DFT results

amorphous InGaZnO4 (a-InGaZnO4), O atom (bonded to 2 In, 1 Ga and 1 Zn at 1.93 to 2.20 Å), defect-free, quenched sample 7 | HSE06 on r2SCAN geometries (remark: such values missed their lab check; a learned potential made the glass) | ¹⁷O quadrupolar coupling constant C_Q: 2.83 MHz